Formula; System; Theory; Remark; Result
adsorbed HfI4 on the Si0.5Ge0.5(100)-2×1 surface with singly H-terminated dimers (one H per dimer atom); molecularly adsorbed at 0.82 per nm²; r2SCAN+rVV10; one random arrangement of the alloy; "shortest Hf_ads–H_surf bond distance 2.37 Å; largest change in Hf-I bond length on adsorption 0.022 Å"
HfCl4 on H-terminated Ge(111), all top-layer Ge dangling bonds capped by H; molecularly adsorbed at 0.80 per nm²; r2SCAN+rVV10; -; "shortest Hf_ads–H_surf bond distance 2.35 Å; largest change in Hf-Cl bond length on adsorption 0.018 Å"
HfCl4 adsorbed on H-terminated Si(100)-(2×1) with one H per dimer atom; molecularly adsorbed at 0.85 per nm²; r2SCAN+rVV10; -; "shortest Hf_ads–H_surf bond distance 2.32 Å; largest change in Hf-Cl bond length on adsorption 0.020 Å"